Task: estimate the HSE12s+SOC result for Sn3SSe3Te2 [P3m1].
Answer: D(E) averaged from about 0.2 eV below to about 0.2 eV above EF 0.126 states/eV per atom

Q: What does optB86b-vdW give for A15 PtCr₃ (at 6 GPa)?
A: The D(E) averaged from about 0.2 eV below to about 0.2 eV above EF is 1.486 states/eV per atom.